DFT results

NbSeI (R3m) by r2SCAN+rVV10 and HSE06 → ε(0) 9.0
MnV2Se4 (C2/m) by r2SCAN and PBEsol+U → ε(0) 23.9
AlGa2ScO6 (C2/c) by r2SCAN → ε(0) 11.5
Bi2Ba2O2Se3 (C2/m) by r2SCAN and r2SCAN+rVV10 → ε(0) 39.2
MgCu2O4 (I41/a) by r2SCAN → ε(0) 15.5
AlAg2BS4 (I-4) by r2SCAN → ε(0) 8.5
Y3Cu3Sb4 (I-43d) by r2SCAN → ε(0) 30.6
Ag3ZnF8 (Cm) by r2SCAN and HSE06 → ε(0) 7.8
MnZnY2O6 (P21/c) by r2SCAN+U and HSE06 → ε(0) 19.2
scheelite-type strontium molybdate by r2SCAN → ε(0) 9.2; vs measured: static permittivity 9.49 (ceramic, microwave frequency)
BaCa(O2)2 (P-1) by r2SCAN → ε(0) 13.8
Cu2MgP2O8 (P1) by r2SCAN and HSE06 → ε(0) 7.4
Na4HgP2 (R-3m) by r2SCAN and r2SCAN+rVV10 → ε(0) 8.6
Zr7Sr2O16 (R-3) by r2SCAN → ε(0) 20.4
Ca2SrBaS4 (Imma) by r2SCAN and r2SCAN+rVV10 → ε(0) 11.4
RuCaO4 (I41/amd) by r2SCAN and HSE06 → ε(0) 13.2
CaYMo2O8 (I-4) by r2SCAN+U and HSE06 → ε(0) 15.0
ZnHoCsSe3 (Cmcm) by r2SCAN and r2SCAN+rVV10 → ε(0) 10.4
CdBaAsF (P4/nmm) by r2SCAN → ε(0) 17.3
alpha-Cs2MoO4 (Pnma) by r2SCAN → ε(0) 7.3
CaTi2O4-type magnesium aluminate by r2SCAN → ε(0) 14.1; vs measured: MgAl2O4 (spinel, Fd-3m): static permittivity 8.4 (single crystal, 298 K, at 1 MHz)
ordered Hg0.5Cd0.5S (Pmn21) by r2SCAN and r2SCAN+rVV10 → ε(0) 13.4
YbO2H2Cl (Pnma) by r2SCAN+rVV10 and HSE06 → ε(0) 10.2
HgSrAs2O7 (P-1) by r2SCAN → ε(0) 10.9